Simulation summary

With hybrid DFT (HSE06), we obtain for Al2BSb3 (I-4m2) a computed bandgap of 0.71 eV.
Calculations on 2H-WSe2 (+1.5% [11-20] uniaxial strain) with MS-PBEl yield a computed bandgap of 1.13 eV. Measurements on unstrained WSe2 (2H, P63/mmc) find a band gap of 1.2 eV (bulk, indirect).
Calculations on GaAuO2 (R-3m) with hybrid DFT (HSE06) yield a computed bandgap of 1.05 eV.
With DFT (r2SCAN), we obtain for PbHgAg2Te4 (I-42m) a computed bandgap of 0.00 eV.
With r2SCAN+D3(BJ), we obtain for Al2MgSe4 (R-3m) (lattice fixed to that of MgAl2S4) a computed bandgap of 1.72 eV.
Calculations on Al3Pt4La (R-3m) ((11-20) plane strained biaxially by +2.25%, remaining dimensions unchanged) with r2SCAN-L yield a computed bandgap of 0.00 eV.
Calculations on CaSrRbO6I (R3) with PBEsol0 yield a computed bandgap of 5.53 eV.
With hybrid DFT (HSE06), we obtain for PtSrO3 (P6_3mc) a computed bandgap of 3.79 eV.
Calculations on ordered Zr0.5Ti0.5Si2 (Amm2) with TM yield a computed bandgap of 0.00 eV.
With rVV10, we obtain for NbMg4PN6 (Cm) (lattice fixed to that of Mg4AsPN6) a computed bandgap of 2.35 eV.
Calculations on AgC2N3 (Cmcm) with evGW0@r2SCAN yield a computed bandgap of 4.69 eV.
With HSEsol, we obtain for Rb2NaInI2Cl2 (P2/m) a computed bandgap of 3.77 eV.